Calculated properties

Compound & Symmetry & Method & Result \\
\hline
Mn5GaS8 & F-43m & r2SCAN & 3d orbital population per Mn atom (occupied states) 5.3; barycentre of the filled part of the Mn 3d band referenced to the Fermi energy -3.20 eV; 4s orbital population per Ga atom (occupied states) 1.0; barycentre of the filled part of the Ga 4s band referenced to the Fermi energy -8.64 eV; 4p orbital population per Ga atom (occupied states) 1.7; 3p orbital population per S atom (occupied states) 4.8 \\
Sc6PdGa2 & Immm & r2SCAN & 4p orbital population per Ga atom (occupied states) 2.8; barycentre of the filled part of the Ga 4p band referenced to the Fermi energy -1.87 eV \\
LaAg4In & F-43m & r2SCAN & 5s orbital population per In atom (occupied states) 1.3; occupied In 5s band center relative to the valence band maximum -5.39 eV; 5p orbital population per In atom (occupied states) 2.6; occupied In 5p band center relative to the valence band maximum -1.96 eV \\
Pt12InSn3 & P4/mmm & r2SCAN & 5d orbital population per Pt atom (occupied states) 9.0; barycentre of the filled part of the Pt 5d band referenced to the Fermi energy -3.35 eV; 5s orbital population per In atom (occupied states) 1.2; barycentre of the filled part of the In 5s band referenced to the Fermi energy -6.31 eV; 5p orbital population per In atom (occupied states) 2.0; barycentre of the filled part of the In 5p band referenced to the Fermi energy -4.82 eV \\
ZnInGaTe2Se2 & C2 & r2SCAN+rVV10 & 4p orbital population per Se atom (occupied states) 4.6; occupied Se 4p band center relative to the valence band maximum -2.69 eV \\
Ba2Pd3PtSb4 & P-4m2 & r2SCAN & 5p orbital population per Ba atom (occupied states) 6.0; barycentre of the filled part of the Ba 5p band referenced to the Fermi energy -13.50 eV; 4d orbital population per Pd atom (occupied states) 9.4; barycentre of the filled part of the Pd 4d band referenced to the Fermi energy -3.19 eV; 5d orbital population per Pt atom (occupied states) 9.2; barycentre of the filled part of the Pt 5d band referenced to the Fermi energy -3.17 eV \\
La4BiTe2S & P2/m & r2SCAN+rVV10 & 5d orbital population per La atom (occupied states) 2.1; 4f orbital population per La atom (occupied states) 0.2; barycentre of the filled part of the La 4f band referenced to the Fermi energy -2.04 eV; 6s orbital population per Bi atom (occupied states) 1.5; barycentre of the filled part of the Bi 6s band referenced to the Fermi energy -10.93 eV; 6p orbital population per Bi atom (occupied states) 3.6 \\
SrAl2Sb2 & R-3m & r2SCAN+rVV10 & 3p orbital population per Al atom (occupied states) 2.0; 5s orbital population per Sb atom (occupied states) 1.5; occupied Sb 5s band center relative to the valence band maximum -10.31 eV; 5p orbital population per Sb atom (occupied states) 4.1; occupied Sb 5p band center relative to the valence band maximum -3.33 eV \\
Zr2Co6C & Fm-3m & r2SCAN & 4d orbital population per Zr atom (occupied states) 3.2; barycentre of the filled part of the Zr 4d band referenced to the Fermi energy -3.13 eV; 3d orbital population per Co atom (occupied states) 7.9; barycentre of the filled part of the Co 3d band referenced to the Fermi energy -2.13 eV; 2p orbital population per C atom (occupied states) 3.4; barycentre of the filled part of the C 2p band referenced to the Fermi energy -6.12 eV \\
Zn2Ga6Al & R3 & r2SCAN & 3d orbital population per Zn atom (occupied states) 9.9; barycentre of the filled part of the Zn 3d band referenced to the Fermi energy -7.81 eV; 4s orbital population per Ga atom (occupied states) 1.2; barycentre of the filled part of the Ga 4s band referenced to the Fermi energy -5.85 eV; 4p orbital population per Ga atom (occupied states) 2.1; barycentre of the filled part of the Ga 4p band referenced to the Fermi energy -3.74 eV \\
RbK2CrCl6 & P21/c & r2SCAN+U+rVV10 & 3p orbital population per Cl atom (occupied states) 5.6; occupied Cl 3p band center relative to the valence band maximum -1.29 eV \\
CaCoNi & Imma & r2SCAN & 3d orbital population per Ni atom (occupied states) 9.0; barycentre of the filled part of the Ni 3d band referenced to the Fermi energy -1.81 eV; 3d orbital population per Co atom (occupied states) 7.9; barycentre of the filled part of the Co 3d band referenced to the Fermi energy -2.35 eV \\
Cr2Te2Se & R-3m & r2SCAN+rVV10 & 3d orbital population per Cr atom (occupied states) 4.8; occupied Cr 3d band center relative to the valence band maximum -2.43 eV; 5s orbital population per Te atom (occupied states) 1.8; occupied Te 5s band center relative to the valence band maximum -11.18 eV; 5p orbital population per Te atom (occupied states) 4.3; occupied Te 5p band center relative to the valence band maximum -2.70 eV \\
C10H21NO7Zn & P-1 & r2SCAN+rVV10 & 2p orbital population per C atom (occupied states) 2.7; occupied C 2p band center relative to the valence band maximum -4.93 eV; 2p orbital population per O atom (occupied states) 4.8; occupied O 2p band center relative to the valence band maximum -3.32 eV \\
ordered Hf0.5Zr0.5RhBi & Pm & r2SCAN & 5d orbital population per Hf atom (occupied states) 2.9; occupied Hf 5d band center relative to the valence band maximum -2.29 eV; 4d orbital population per Zr atom (occupied states) 2.9; occupied Zr 4d band center relative to the valence band maximum -2.16 eV; 4d orbital population per Rh atom (occupied states) 8.4; occupied Rh 4d band center relative to the valence band maximum -2.76 eV \\
La2Pt3Ge & Pmm2 & r2SCAN & 5d orbital population per La atom (occupied states) 2.0; barycentre of the filled part of the La 5d band referenced to the Fermi energy -2.98 eV; 4f orbital population per La atom (occupied states) 0.2; barycentre of the filled part of the La 4f band referenced to the Fermi energy -2.26 eV; 5d orbital population per Pt atom (occupied states) 9.0; barycentre of the filled part of the Pt 5d band referenced to the Fermi energy -3.31 eV \\
AgAuBr3 & P-1 & r2SCAN+rVV10 & 4d orbital population per Ag atom (occupied states) 9.9; barycentre of the filled part of the Ag 4d band referenced to the Fermi energy -3.10 eV; 5d orbital population per Au atom (occupied states) 9.5; barycentre of the filled part of the Au 5d band referenced to the Fermi energy -3.68 eV; 4p orbital population per Br atom (occupied states) 5.4; barycentre of the filled part of the Br 4p band referenced to the Fermi energy -3.23 eV \\
Er2CoSi2 & C2/m & r2SCAN & 5d orbital population per Er atom (occupied states) 2.2; barycentre of the filled part of the Er 5d band referenced to the Fermi energy -2.46 eV; 3d orbital population per Co atom (occupied states) 7.9; barycentre of the filled part of the Co 3d band referenced to the Fermi energy -1.93 eV; 3p orbital population per Si atom (occupied states) 3.0; barycentre of the filled part of the Si 3p band referenced to the Fermi energy -2.93 eV \\
Y2Sc2Si2N & I4/mmm & r2SCAN & 2p orbital population per N atom (occupied states) 4.2; barycentre of the filled part of the N 2p band referenced to the Fermi energy -4.36 eV \\
Ac2O2Te & I4/mmm & r2SCAN & 6d orbital population per Ac atom (occupied states) 1.3; occupied Ac 6d band center relative to the valence band maximum -2.87 eV; 5f orbital population per Ac atom (occupied states) 0.4; occupied Ac 5f band center relative to the valence band maximum -2.35 eV; 2p orbital population per O atom (occupied states) 4.6; occupied O 2p band center relative to the valence band maximum -2.87 eV \\
C16H32N2O9 & C2 & r2SCAN+rVV10 & 2p orbital population per N atom (occupied states) 3.5; occupied N 2p band center relative to the valence band maximum -4.05 eV \\
La2RuAg & Fm-3m & r2SCAN & 5d orbital population per La atom (occupied states) 2.2; barycentre of the filled part of the La 5d band referenced to the Fermi energy -2.00 eV; 4f orbital population per La atom (occupied states) 0.2; barycentre of the filled part of the La 4f band referenced to the Fermi energy -1.49 eV; 4d orbital population per Ru atom (occupied states) 7.5; barycentre of the filled part of the Ru 4d band referenced to the Fermi energy -1.54 eV \\
Cs4GaI5 & I4 & r2SCAN+rVV10 & 5p orbital population per Cs atom (occupied states) 6.0; occupied Cs 5p band center relative to the valence band maximum -7.59 eV; 4s orbital population per Ga atom (occupied states) 1.9; occupied Ga 4s band center relative to the valence band maximum -3.11 eV; 4p orbital population per Ga atom (occupied states) 1.0; 5p orbital population per I atom (occupied states) 5.6 \\
Y2Ni3AlGe4 & P-4m2 & r2SCAN & 4s orbital population per Ge atom (occupied states) 1.3; barycentre of the filled part of the Ge 4s band referenced to the Fermi energy -9.40 eV; 4p orbital population per Ge atom (occupied states) 3.1; barycentre of the filled part of the Ge 4p band referenced to the Fermi energy -3.78 eV \\